Computed values

At the DFT-LDA level, Sb2TiAlO6 [Pmm2] (remark: doubtful: it includes the strain energy of another functional's geometry) shows a formation enthalpy of -2.30 eV atom⁻¹. According to DFT-LDA, Co<sub>2</sub>PtSi<sub>6</sub> [Immm] has a formation enthalpy of -0.58 eV atom⁻¹. According to WC, In2S [Pn-3m] has a formation enthalpy of 0.44 eV atom⁻¹. At the PBE+D3(BJ) level, ScTaP<sub>2</sub>Cl<sub>2</sub> [P2/m] shows a formation enthalpy of -0.78 eV atom⁻¹. According to PBE+U, Li4Mn3GaO8 [C2] has a formation enthalpy of -2.16 eV atom⁻¹. At the PET-OMat-S+D3(BJ) (machine-learned potential) level, MgZnSe<sub>2</sub> [R-3m] shows a formation enthalpy of -0.84 eV atom⁻¹. According to GGA-PBE, TiWO<sub>5</sub> [I4mm] has a formation enthalpy of -2.42 eV atom⁻¹. According to PET-OMat-S (machine-learned potential), CoNiAu<sub>2</sub>Sn<sub>4</sub> [P2/m] has a formation enthalpy of -0.19 eV atom⁻¹.